Simulation summary

With r²SCAN, we obtain for Pb substituting for In in TaNbIn [I4mm] (1 in 9) a substitution energy E_sub of 0.38 eV.

Calculations on Ge substituting for Ni in HfNi2Si2 [I4/mmm] (1 in 10) with HSE06 yield a substitution energy E_sub of 2.16 eV.

With LDA, we obtain for S substituting for Te (4-fold site) in Sc3Te4 [Pbam] (1 in 16) (remark: doubtful: it includes the strain energy of another functional's geometry) a substitution energy E_sub of -1.16 eV.

Calculations on Bi substituting for Se (next to 3 Ta) in HfTaS2Se2 [Cm] (1 in 12) with HSE06+D3(BJ) yield a substitution energy E_sub of 2.12 eV.

Calculations on an In_Ga center (next to 4 N) in Ga2NP [#160] (1 in 16) with vdW-DF-cx (remark: doubtful: it includes the strain energy of another functional's geometry) yield a substitution energy E_sub of 0.47 eV.

Calculations on a Mn_Sc center in ScHfPd6 [#194] (1 in 4) with PET-OMat-S (machine-learned potential) yield a substitution energy E_sub of 2.55 eV.

Calculations on an As_Si center (next to 4 C) in disilicon carbide [#119] (1 in 20) with r²SCAN yield a substitution energy E_sub of 3.04 eV.

With SevenNet-l3i5 (machine-learned potential), we obtain for a Se_O center (site 3 of 4) in La3AlO6 [#36] (1 in 24) a substitution energy E_sub of 3.93 eV.

With SevenNet-0 (machine-learned potential), we obtain for a P_O center (site 1 of 3) in Ga2Al3O8 [#12] (1 in 16) a substitution energy E_sub of 3.72 eV.

With r²SCAN, we obtain for a Pb_Sn center (site 1 of 2) in Pd12AgSn3 [#123] (1 in 6) a substitution energy E_sub of 0.75 eV.

With HSE06, we obtain for an Al_Ga center in Ca2IrGaO6 [#12] (1 in 4) a substitution energy E_sub of -2.93 eV.

Calculations on an Al_Ti center in TiSnS2Se2 [#164] (1 in 4) with r²SCAN+D3(BJ) yield a substitution energy E_sub of 1.99 eV.